HSE06-D3(BJ)//r²SCAN+rVV10 run on 2×1 reconstruction of Si(100) with one OH and one H coadsorbed on each dimer and OH at the same end of every dimer in a row, reaction Ru(tmm)(CO)3 → Ru(tmm)(CO)2* + CO (Ru(tmm)(CO)3 = tricarbonyl(trimethylenemethane)ruthenium) at a full inhibitor layer of (dimethylamino)trimethylsilane (bound by SiMe3(NMe2) + H* → SiC3H9* + C2H7N; 3.4 per nm²), less one molecule per cell,, cell footprint 1.18 nm² (remark: not checked against measurements) finished: final-state energy with products adsorbed, relative to reactants at infinite separation = 1.11 eV, reaction energy from the separated reactants to the separated products = 1.13 eV
r²SCAN+rVV10 run on bare TiN(100), reaction AlH3(NMe3) → AlH3* + NMe3* (AlH3(NMe3) = trihydrido(trimethylamine)aluminium) at a full inhibitor layer of aniline (bound by aniline → C6H6N* + ½ H2; 4.5 per nm²), 1.78 nm² cell (remark: not checked against measurements; a higher saddle may lie on the way; from a constrained structure, not a true saddle; its electronic state is in doubt; the inhibitors move aside, over an unknown barrier) finished: surface reaction barrier starting from the adsorbed state = 2.36 eV